Computed values

NbVC$_{2}$ (P4/mmm)
functional: MACE-MPA-0 (machine-learned potential)
Hill-averaged shear modulus G$_{H}$: 175.8 GPa
Young's modulus (Voigt–Reuss–Hill average): 442.7 GPa
elastic stiffness coefficient c$_{11}$: 521.8 GPa
elastic stiffness coefficient c$_{12}$: 260.0 GPa
elastic stiffness coefficient c$_{13}$: 134.8 GPa
elastic stiffness coefficient c$_{33}$: 650.6 GPa

Mg$_{2}$CdZnSe$_{4}$ (C2/m)
functional: PBEsol
Hill-averaged shear modulus G$_{H}$: 35.78 GPa
Young's modulus (Voigt–Reuss–Hill average): 91.65 GPa
Poisson's ratio (Hill): 0.281
polycrystalline longitudinal sound velocity: 4.611 km s⁻¹
polycrystalline shear wave velocity: 2.545 km s⁻¹

Ru$_{4}$PbSi$_{3}$ (R3)
functional: PET-OMAD-S (machine-learned potential)
Hill-averaged shear modulus G$_{H}$: 75.95 GPa
Young's modulus (Voigt–Reuss–Hill average): 199.7 GPa
elastic stiffness coefficient c$_{11}$: 297.8 GPa
elastic stiffness coefficient c$_{12}$: 134.4 GPa
elastic stiffness coefficient c$_{13}$: 122.2 GPa
elastic stiffness coefficient c$_{33}$: 266.7 GPa

Ta2Nb2AsP3 (C2)
functional: PET-MAD-S 1.6 (machine-learned potential)
Hill-averaged shear modulus G$_{H}$: 99.36 GPa
Young's modulus (Voigt–Reuss–Hill average): 248.9 GPa

ZnCl2 (R-3m)
functional: optB88-vdW
Hill-averaged shear modulus G$_{H}$: 14.51 GPa
Young's modulus (Voigt–Reuss–Hill average): 37.83 GPa
elastic stiffness coefficient c$_{11}$: 84.57 GPa
elastic stiffness coefficient c$_{12}$: 31.06 GPa
elastic stiffness coefficient c$_{13}$: 13.36 GPa

Ni$_{3}$Au$_{3}$Sn$_{2}$ (Pm)
functional: MACE-MPA-0 (machine-learned potential)
Hill-averaged shear modulus G$_{H}$: 21.18 GPa
Young's modulus (Voigt–Reuss–Hill average): 59.95 GPa
Poisson's ratio (Hill): 0.415
polycrystalline longitudinal sound velocity: 3.376 km s⁻¹
polycrystalline shear wave velocity: 1.285 km s⁻¹
Θ$_{D}$ (elastic): 171.3 K

Sn$_{3}$GeSe$_{8}$ (P2/m)
functional: MACE-MPA-0+D3(BJ) (machine-learned potential)
Hill-averaged shear modulus G$_{H}$: 15.32 GPa
Young's modulus (Voigt–Reuss–Hill average): 38.55 GPa

GaAlP$_{2}$ (P3m1)
functional: revPBE
Hill-averaged shear modulus G$_{H}$: 46.39 GPa
Young's modulus (Voigt–Reuss–Hill average): 116.0 GPa
elastic stiffness coefficient c$_{11}$: 145.4 GPa
elastic stiffness coefficient c$_{12}$: 50.12 GPa
elastic stiffness coefficient c$_{13}$: 35.10 GPa

Hf$_{3}$AlC$_{2}$ MAX phase (P6$_{3}$/mmc)
functional: MACE-MPA-0 (machine-learned potential)
Hill-averaged shear modulus G$_{H}$: 117.3 GPa
Young's modulus (Voigt–Reuss–Hill average): 288.1 GPa
elastic stiffness coefficient c$_{11}$: 348.2 GPa
elastic stiffness coefficient c$_{12}$: 96.16 GPa
elastic stiffness coefficient c$_{13}$: 95.58 GPa
elastic stiffness coefficient c$_{33}$: 316.2 GPa

Y2ScNb (Pmm2)
functional: PET-OMat-S (machine-learned potential)
Hill-averaged shear modulus G$_{H}$: 27.94 GPa
Young's modulus (Voigt–Reuss–Hill average): 72.27 GPa
Poisson's ratio (Hill): 0.294
polycrystalline longitudinal sound velocity: 4.341 km s⁻¹
polycrystalline shear wave velocity: 2.346 km s⁻¹
Θ$_{D}$ (elastic): 263.8 K

CdO (Fm$\bar{3}$m)
functional: PET-OMat-S (machine-learned potential)
Hill-averaged shear modulus G$_{H}$: 41.99 GPa
Young's modulus (Voigt–Reuss–Hill average): 113.0 GPa
Poisson's ratio (Hill): 0.346
polycrystalline longitudinal sound velocity: 4.785 km s⁻¹
polycrystalline shear wave velocity: 2.322 km s⁻¹
Θ$_{D}$ (elastic): 324.8 K
expt.: Debye temperature = 415 K (cubic)

GeSn$_{2}$SiO$_{8}$ (Cmm2)
functional: MACE-MPA-0 (machine-learned potential)
Hill-averaged shear modulus G$_{H}$: 115.8 GPa
Young's modulus (Voigt–Reuss–Hill average): 291.1 GPa
Poisson's ratio (Hill): 0.257
polycrystalline longitudinal sound velocity: 7.634 km s⁻¹
polycrystalline shear wave velocity: 4.367 km s⁻¹
Θ$_{D}$ (elastic): 657.2 K

CuGaO$_{2}$ (Pna2$_{1}$)
functional: PBEsol
Hill-averaged shear modulus G$_{H}$: 33.23 GPa
Young's modulus (Voigt–Reuss–Hill average): 89.63 GPa
Poisson's ratio (Hill): 0.348
polycrystalline longitudinal sound velocity: 4.929 km s⁻¹
polycrystalline shear wave velocity: 2.377 km s⁻¹

SnSi$_{2}$O$_{6}$ (C2)
functional: rigid-ion Morse (force field)
Hill-averaged shear modulus G$_{H}$: 14.34 GPa
Young's modulus (Voigt–Reuss–Hill average): 35.33 GPa

rock salt MgS
functional: PBEsol
Hill-averaged shear modulus G$_{H}$: 55.30 GPa
Young's modulus (Voigt–Reuss–Hill average): 134.5 GPa
elastic stiffness coefficient c$_{11}$: 154.9 GPa
elastic stiffness coefficient c$_{12}$: 41.02 GPa
elastic stiffness coefficient c$_{44}$: 54.23 GPa

HfSe2 (P63/mmc)
functional: PBE+D3(BJ)
Hill-averaged shear modulus G$_{H}$: 18.58 GPa
Young's modulus (Voigt–Reuss–Hill average): 48.17 GPa
E − E_1T: 176.3 meV atom⁻¹